Computed values

tetragonal perovskite BaO$_3$Ti, manganese substituting for barium by HSE06 (remark: the perfect host is probably unstable at 0 K; a charge may not be stable; this method missed its lab check) => lowest stable defect charge state -1 e
amorphous AlF3, ligand transfer F* + AlH(CH3)2 → H* + AlF(CH3)2, which hands H to a top Al atom (originally bonded to 5 F), 1.39 nm² cell by transition-state theory on rev-vdW-DF2//r2SCAN+rVV10 (remark: r2SCAN+rVV10 missed its lab check on barriers; a higher saddle may lie on the way; one site of one small amorphous model; the barrier may be largely the molecule's release from another site; the products lie above the transition state) => log10 of the unimolecular rate constant in s⁻¹ at 150 °C, adsorbed state to transition state 3.4, log10 of the unimolecular rate constant in s⁻¹ at 250 °C, adsorbed state to transition state 5.2, log10 of the unimolecular rate constant in s⁻¹ at 350 °C, adsorbed state to transition state 6.5
bare Rh(111), C atom (in C2H4; bonded to 2 H and C, and to Rh of the surface; one of 2 alike) of the adsorbed product of the step Et* → CH2=CH2* + H* (earlier: Et is adsorbed alone), coverage 1.01 per nm² by r2SCAN+rVV10 (remark: the product may have lower forms) => d_C-H 1.09 angstrom, bond distance R(C–C) 1.41 angstrom, d(C–Rh_surf) 2.15 angstrom, Δz above the uppermost heavy atom of the adsorbate-free surface 2.3 angstrom
bare GaAs(111)B surface in its (2×2) phase, reaction H2S(g) → SH* + H* (dissociative adsorption) at two atoms of one trimer (bare As and bare As), 1.66 nm² cell by r2SCAN+rVV10 (remark: other bonds change too) => new S-As bond length in the product 2.31 angstrom, new H-As bond length in the product 1.51 angstrom
amorphous In-Ga-Zn-O (In:Ga:Zn = 5:1:6), Zn atom (bonded to 3 O; to 4 O without the defect; 1.85 Å from the defect) at an O vacancy with one H 2.7 Å away (charge -1; as H on metal; the missing O was bonded to 2 In and 2 Zn; the metals nearest to the vacant site are In at 1.7 Å, Zn at 1.9 Å, In at 2.0 Å, Zn at 2.7 Å and Ga at 3.6 Å) by r2SCAN (remark: such values missed their lab check; a learned potential made the glass; it may ionize in a larger cell; metals trap two of the electrons, and in HSE06 such forms are almost never as stable as charge +1) => electric quadrupole interaction constant C_Q(⁶⁷Zn) -19.7 MHz, EFG tensor asymmetry 0.89
gaseous Mo(CO)5(CNMe), name: pentacarbonyl(methyl isocyanide)molybdenum by G0W0@ωB97X-D3(BJ)//ωB97X-D3(BJ) (remark: not checked against measurements) => ionisation energy of occupied level 7, counted from the highest, degenerate levels grouped 14.8 eV, ionisation energy of occupied level 8, counted from the highest, degenerate levels grouped 15.0 eV, ionisation energy of occupied level 9, counted from the highest, degenerate levels grouped 15.4 eV, ionisation energy of occupied level 10, counted from the highest, degenerate levels grouped 15.7 eV, ionisation energy of occupied level 11, counted from the highest, degenerate levels grouped 16.9 eV, ionisation energy of occupied level 12, counted from the highest, degenerate levels grouped 18.3 eV
vapor-phase ligand metathesis of Al(C$_2$H$_5$)(CH$_3$)Cl with Zn(C$_2$H$_5$)$_2$ giving Al(C$_2$H$_5$)$_2$Cl and Zn(C$_2$H$_5$)(CH$_3$) by ωB97X-D3(BJ) => Al-C bond length in the first product (bond formed by the reaction) 1.95 angstrom, Mayer bond index for the Al-C bond formed in the first product 1.06, Hirshfeld partial charge on the Al atom of the first product 0.56 e, Zn-C distance (new bond, second product) 1.94 angstrom, Zn–C Mayer bond order in the second product (new bond) 1.01, Zn Hirshfeld charge (product 2) 0.48 e
LiF(100) surface, ligand transfer F* + Hhfac → hfac* + HF, which hands hfac to a top Li atom (originally bonded to 5 F), 1.18 nm² cell by rev-vdW-DF2//r2SCAN+rVV10 (remark: not checked against measurements; the product has a lower form) => E$_{rxn}$, isolated reactants to isolated products 1.17 eV
amorphous InZnO_x (In/Zn = 1/1), O atom (of a hydroxyl; neighbours In at 2.08 Å (which has 5 O), In at 2.29 Å (6 O), In at 2.44 Å (6 O); H at 0.971 Å; 0.97 Å from the defect) at interstitial H (charge -1; as a hydroxyl; nearest metals In at 2.6 Å, In at 2.7 Å, In at 3.2 Å, In at 3.2 Å and In at 3.4 Å) by HSE06 ΔSCF on r2SCAN geometries (remark: a learned potential made the glass; it may ionize in a larger cell; metals trap two of the electrons, and in HSE06 such forms are almost never as stable as charge +1; without the cell's charged background, about 0.2 eV higher per unit of positive charge) => O 1s chemical shift in binding energy, referenced to the average of all O sites in the defect-free film 1.58 eV
F-containing As vacancy near the interface of Al$_2$O$_3$ on an Ga-terminated GaAs(001) surface, 1.7 Å into the GaAs from interface 1, the upper cation-terminated (001) face of GaAs against Al2O3 by HISS (remark: one site in one model; a metastable level in HSE06; the same calculation in HSE06 missed its lab check) => (+2/+1) charge transition level above the VBM of GaAs 0.92 eV
amorphous InGaO_x (In/Ga = 3/1), In atom (bonded to 6 O; 3.75 Å from the defect) at an O vacancy holding one H (charge -1; as H on metal; the missing O was bonded to 4 In; nearest metals In at 1.7 Å, In at 2.3 Å, In at 2.4 Å, In at 2.7 Å and In at 3.2 Å) by HSE06 on r2SCAN geometries (remark: such values missed their lab check, which had only other elements; a learned potential made the glass; it may ionize in a larger cell; metals trap two of the electrons, and in HSE06 such forms are almost never as stable as charge +1) => ¹¹⁵In C_Q 183 MHz
TiSi2 (Fddd), I trapped at a vacancy of Si, I next to 5 Ti and 9 Si, including the vacancy's formation, I taken from HI with release of H2, removed Si referred to the pure element by PBEsol on rescaled r2SCAN geometries (remark: not checked against measurements) => solution energy without ZPE correction 2.31 eV, E$_{sol}$ incl. r2SCAN ZPE 2.33 eV
amorphous In-Ga-Zn-O (In:Ga:Zn = 1:3:6), Zn atom (bonded to 4 O; 2.32 Å from the defect) at interstitial H (charge +1; as a hydroxyl; nearest metals Ga at 2.2 Å, Zn at 2.3 Å, Zn at 2.3 Å, Zn at 2.7 Å and Zn at 2.8 Å) by r2SCAN (remark: such values missed their lab check; a learned potential made the glass; includes a lasting rearrangement of the glass) => electric quadrupole interaction constant C_Q(⁶⁷Zn) -13.9 MHz, EFG tensor asymmetry 0.83
CH$_3$CH$_2$I* → CH$_2$CH$_2$I* + H* on Ru(0001) precovered with 5.9 Cl/nm², 1.02 nm² cell by RPBE//rev-vdW-DF2 (remark: the barrier may be too high, as the path starts above the reactants' lowest state; any barrier to entering the layer is left out) => energy of the activated complex relative to the reactant in the gas phase 1.53 eV
overall reaction 5 Ti[N(CH$_3$)$_2$]4(g) + 4 SiHCl$_3$(g) → Ti$_5$Si$_4$(s) + 20 CH$_3$NCH$_2$(g) + 6 H$_2$(g) + 12 HCl(g) by rev-vdW-DF2 (remark: this method missed its lab check, putting depositions too far uphill) => electronic energy of reaction 34.76 eV, Δ$_r$G at 200 °C, p$_i$ = 1 bar for every gas 11.87 eV, Δ$_r$G at 300 °C, p$_i$ = 1 bar for every gas 7.81 eV, Δ$_r$G at 400 °C, p$_i$ = 1 bar for every gas 3.73 eV
Si-Si bond of SiF-Si at a corner of an H-terminated ten-atom silicon cluster (a (111) surface model), oxidized by the ClO⁻ anion in water, 3 further explicit waters, etchant at 1 mol/L, an alternative to the lowest path found, one-step oxidation by ωB97M-V/SMD//B3LYP-D4 (remark: this method missed its lab check; rough, as a constrained structure stands in for a saddle; only the oxidant's O transfer was searched, and its Cl transfer may be much faster) => overall free-energy barrier ΔG‡ (25 °C, largest climb from the reactants or any earlier minimum) 44.5 kJ mol⁻¹
SnF4(001), reaction Sn(OH)3* + F* → Sn vacancy + SnF(OH)3(g) at a top Sn atom (originally bonded to 6 F), 1.65 nm² cell by RPBE//r2SCAN+rVV10 (remark: not checked against measurements) => energy required for desorption of the etch product 2.36 eV
otherwise clean GaN(10-10) surface, reaction SiH2Cl2(g) + NH2* → NH(SiH2Cl)* + HCl(g) (exchange with a surface group; the two bonds swap partners) at a surface Ga atom, a neighbouring N bears H, 1.32 nm² cell by RPBE//r2SCAN+rVV10 (remark: not checked against measurements) => E$_{ads}$ before reaction (negative = bound) -0.18 eV, energy of reaction between isolated reactants and isolated products 0.20 eV, ΔE$_{rxn}$ from the separated reactants to the adsorbed products, prior to desorption 0.17 eV, E$_{des}$ (product) 0.03 eV
non-crystalline SiOₓ of composition x = 1.5 (Si$_{44}$O$_{66}$ cell), one NH3 molecule, at one cell's lowest site, centred 2.84 Å from the nearest atom of the undisturbed glass, closest contact H to O 2.22 Å by PBE0-D3(BJ) on r2SCAN+rVV10 geometries (remark: not checked against measurements; the glass is a bond-switching model) => dissolution energy (referenced to the free gas, negative if favorable) -0.63 eV
3C-CSi (F-43m), lithium substituting for carbon, charge +1, 2 unpaired electrons, Li relaxed off the site, like an interstitial beside a vacancy, no free-carrier scattering, 1e20 defects/cm³ by r2SCAN + T-matrix and Boltzmann transport (remark: this method missed its lab check on dopants that give free carriers; the defect's scattering is probably a little low; leaves out scattering by the defect's spin or reorientation; rough, as a distortion around the defect is nearly unstable) => average rate of phonon scattering by defects at 2 THz 43 ns⁻¹, average rate of phonon scattering by defects at 3 THz 290 ns⁻¹, average rate of phonon scattering by defects at 4 THz 280 ns⁻¹, average rate of phonon scattering by defects at 6 THz 200 ns⁻¹, average rate of phonon scattering by defects at 8 THz 170 ns⁻¹, average rate of phonon scattering by defects at 12 THz 140 ns⁻¹
O vacancy in amorphous In–Ga–Zn–O with a cation ratio In:Ga:Zn of 1:3:2, 168-atom sample no. 3 by HSE06 (relaxed in HSE06) + transition-state theory with r2SCAN prefactors (remark: a learned potential made the glass; not checked against measurements) => common logarithm of the pre-exponential diffusion constant D₀ in cm² s⁻¹, charge state +2, 100 to 400 °C -1.7
monoclinic O$_2$Zr, complex formed by hafnium substituting for zirconium and silicon substituting for zirconium, charge -1, spin 1/2, about C1 symmetry, nucleus: Zr with 7 O at 2.03 to 2.31 Å, 2.93 Å from the atom with the most spin by DD-PBE0 on HSE06 geometries (remark: the isotropic part lacks core polarization) => ⁹¹Zr dipolar hyperfine term T (A∥ = a$_{iso}$ + 2T) -0.65 MHz
the third transition state in the aqueous cleavage of the Sn-N bond of SnF3-NHSn(OH)3 (a cluster model of the oxidised surface of a nitride of Sn) by H2O2 (keeping its O-O bond), 3 further explicit waters, etchant at 1 mol/L, a path on which the metal first binds the new group; at this point: Sn-N breaks by ωB97M-V/SMD//B3LYP-D4 => Wiberg bond order (WBO) of the tin–nitrogen bond to the leaving group 0.07, intrinsic atomic orbital (IAO) charge on the Sn center 2.06 e, IAO charge on the leaving N -0.98 e
reaction Co(acac)2(g) + (CH3)3CNH2(g) → Co(s) + 2 OCHCHCO(g) + CHCNH2(g) + 3 C2H6(g), acac: acetylacetonate by ωB97M-V with measured sublimation enthalpies (remark: this method missed its lab check) => enthalpy of reaction at 298 K 5.45 eV